Simulation summary

formula & space group & case & theory & remark & result \\
\hline
3C-carborundum & - & selenium dopant on a carbon site (Se$_{\mathrm{C}}$), 1 × 10²⁰ cm⁻³ defects in the +1 charge state, 1 unpaired electron each, excluding scattering by free carriers & HSE06 (partly with r2SCAN force constants) + T-matrix and Boltzmann transport & the same calculation in r2SCAN missed its lab check on dopants that give free carriers; the defect's scattering is probably a little low; leaves out scattering by the defect's spin or reorientation & mean defect scattering rate of 2 THz phonons 0.52 ns⁻¹; mean defect scattering rate of 3 THz phonons 4.2 ns⁻¹; mean defect scattering rate of 4 THz phonons 35 ns⁻¹; mean defect scattering rate of 6 THz phonons 240 ns⁻¹; mean defect scattering rate of 8 THz phonons 98 ns⁻¹; mean defect scattering rate of 12 THz phonons 99 ns⁻¹ \\
aluminium nitride & - & iridium dopant on an aluminum site (Ir$_{\mathrm{Al}}$), charge state +2, free-carrier scattering neglected, defect concentration 1 × 10²⁰ cm⁻³ & PBEsol (partly with r2SCAN force constants) + T-matrix and Boltzmann transport & the same calculation in r2SCAN missed its lab check on dopants that give free carriers; the defect's scattering is probably a little low; from a small supercell, whose images affect the defect strongly & mean defect scattering rate of 2 THz phonons 190 ns⁻¹; mean defect scattering rate of 3 THz phonons 330 ns⁻¹; mean defect scattering rate of 4 THz phonons 180 ns⁻¹; mean defect scattering rate of 6 THz phonons 81 ns⁻¹; mean defect scattering rate of 8 THz phonons 120 ns⁻¹; mean defect scattering rate of 12 THz phonons 160 ns⁻¹ \\
gallium mononitride & - & oxygen at an interstitial site (O$_{\mathrm{i}}$), neutral, defect concentration 1 × 10²⁰ cm⁻³ & PBEsol (partly with r2SCAN force constants) + T-matrix and Boltzmann transport & the same calculation in r2SCAN missed its lab check; rough, as an atom is too loosely held to be harmonic & mean defect scattering rate of 1 THz phonons 0.61 ns⁻¹; mean defect scattering rate of 1.5 THz phonons 4.4 ns⁻¹; mean defect scattering rate of 2 THz phonons 25 ns⁻¹; mean defect scattering rate of 3 THz phonons 140 ns⁻¹; mean defect scattering rate of 4 THz phonons 52 ns⁻¹; mean defect scattering rate of 6 THz phonons 42 ns⁻¹ \\
indium monophosphide & - & silicon dopant on a phosphorus site (Si$_{\mathrm{P}}$), charge state -1, free-carrier scattering neglected, defect concentration 1 × 10²⁰ cm⁻³ & r2SCAN + T-matrix and Boltzmann transport & this method missed its lab check on dopants that give free carriers; the defect's scattering is probably a little low; the change in the bonds probably reaches beyond the atoms calculated & mean defect scattering rate of 0.5 THz phonons 0.0043 ns⁻¹; mean defect scattering rate of 1 THz phonons 0.11 ns⁻¹; mean defect scattering rate of 1.5 THz phonons 2.5 ns⁻¹; mean defect scattering rate of 2 THz phonons 21 ns⁻¹; mean defect scattering rate of 3 THz phonons 18 ns⁻¹ \\
BN & F-43m & interstitial Cu, charge +1, no free-carrier scattering, 1e20 defects/cm³ & r2SCAN + T-matrix and Boltzmann transport & this method missed its lab check on dopants that give free carriers; the defect's scattering is probably a little low & mean defect scattering rate of 3 THz phonons 18 ns⁻¹; mean defect scattering rate of 4 THz phonons 730 ns⁻¹; mean defect scattering rate of 6 THz phonons 81 ns⁻¹; mean defect scattering rate of 8 THz phonons 60 ns⁻¹; mean defect scattering rate of 12 THz phonons 130 ns⁻¹; mean defect scattering rate of 16 THz phonons 190 ns⁻¹ \\
β-Ga2O3 & C2/m & Hf on Ga's site, octahedral Ga site, charge +1, no free-carrier scattering, 1e20 defects/cm³ & PBEsol (partly with r2SCAN force constants) + T-matrix and Boltzmann transport & the same calculation in r2SCAN missed its lab check on dopants that give free carriers; the defect's scattering is probably a little low; the longest shear waves are probably too slow & mean defect scattering rate of 1 THz phonons 0.52 ns⁻¹ \\
cubic diamond (carbon) & - & substitutional gold impurity (Au$_{\mathrm{C}}$), neutral charge state, spin moment 3 μ$_B$, defect density 1×10²⁰ cm⁻³ & HSE06 (partly with r2SCAN force constants) + T-matrix and Boltzmann transport & the same calculation in r2SCAN missed its lab check; leaves out scattering by the defect's spin or reorientation; from a small supercell, whose images affect the defect strongly & mean defect scattering rate of 4 THz phonons 250 ns⁻¹; mean defect scattering rate of 6 THz phonons 100 ns⁻¹; mean defect scattering rate of 8 THz phonons 42 ns⁻¹; mean defect scattering rate of 12 THz phonons 44 ns⁻¹; mean defect scattering rate of 16 THz phonons 93 ns⁻¹; mean defect scattering rate of 24 THz phonons 110 ns⁻¹ \\
α-aluminum(III) oxide & R$\bar{3}$c & carbon dopant on an oxygen site (C$_{\mathrm{O}}$), 1 × 10²⁰ cm⁻³ defects in the -1 charge state, 1 unpaired electron each, excluding scattering by free carriers & HSE06 (partly with r2SCAN force constants) + T-matrix and Boltzmann transport & the same calculation in r2SCAN missed its lab check on dopants that give free carriers; the defect's scattering is probably a little low; leaves out scattering by the defect's spin or reorientation & mean defect scattering rate of 2 THz phonons 0.12 ns⁻¹; mean defect scattering rate of 3 THz phonons 0.60 ns⁻¹; mean defect scattering rate of 4 THz phonons 2.0 ns⁻¹; mean defect scattering rate of 6 THz phonons 24 ns⁻¹; mean defect scattering rate of 8 THz phonons 71 ns⁻¹; mean defect scattering rate of 12 THz phonons 97 ns⁻¹ \\
magnesium monoxide & - & arsenic dopant on a magnesium site (As$_{\mathrm{Mg}}$), charge state +3, free-carrier scattering neglected, defect concentration 1 × 10²⁰ cm⁻³ & r2SCAN + T-matrix and Boltzmann transport & this method missed its lab check on dopants that give free carriers; the defect's scattering is probably a little low & mean defect scattering rate of 2 THz phonons 1.1 ns⁻¹; mean defect scattering rate of 3 THz phonons 5.9 ns⁻¹; mean defect scattering rate of 4 THz phonons 31 ns⁻¹; mean defect scattering rate of 6 THz phonons 200 ns⁻¹; mean defect scattering rate of 8 THz phonons 140 ns⁻¹; mean defect scattering rate of 12 THz phonons 190 ns⁻¹ \\
zinc-blende GeSi & F-43m & Mg on Si's site, ordered model, charge -2, no free-carrier scattering, 1e20 defects/cm³ & HSE06 (partly with r2SCAN force constants) + T-matrix and Boltzmann transport & the same calculation in r2SCAN missed its lab check on dopants that give free carriers; the change in the bonds probably reaches beyond the atoms calculated; the real, disordered material conducts heat much less well & mean defect scattering rate of 0.5 THz phonons 0.028 ns⁻¹; mean defect scattering rate of 1 THz phonons 0.51 ns⁻¹; mean defect scattering rate of 1.5 THz phonons 3.5 ns⁻¹; mean defect scattering rate of 2 THz phonons 32 ns⁻¹; mean defect scattering rate of 3 THz phonons 130 ns⁻¹; mean defect scattering rate of 4 THz phonons 74 ns⁻¹ \\
zinc monoxide & - & fluorine dopant on an oxygen site (F$_{\mathrm{O}}$), charge state +1, free-carrier scattering neglected, defect concentration 1 × 10²⁰ cm⁻³ & HSE06 (partly with r2SCAN force constants) + T-matrix and Boltzmann transport & the same calculation in r2SCAN missed its lab check on dopants that give free carriers; the defect's scattering is probably a little low & mean defect scattering rate of 1.5 THz phonons 0.48 ns⁻¹; mean defect scattering rate of 2 THz phonons 2.6 ns⁻¹; mean defect scattering rate of 3 THz phonons 37 ns⁻¹; mean defect scattering rate of 4 THz phonons 32 ns⁻¹ \\
IGZO & R3m & erbium dopant on a gallium site (Er$_{\mathrm{Ga}}$), ordered model, charge q = 0, n$_{def}$ = 1×10²⁰ cm⁻³ & PBEsol (partly with r2SCAN force constants) + T-matrix and Boltzmann transport & the same calculation in r2SCAN missed its lab check; the real, disordered material conducts heat much less well & mean defect scattering rate of 0.5 THz phonons 0.017 ns⁻¹; mean defect scattering rate of 1 THz phonons 0.35 ns⁻¹; mean defect scattering rate of 1.5 THz phonons 3.0 ns⁻¹; mean defect scattering rate of 2 THz phonons 29 ns⁻¹; mean defect scattering rate of 3 THz phonons 61 ns⁻¹; mean defect scattering rate of 4 THz phonons 32 ns⁻¹ \\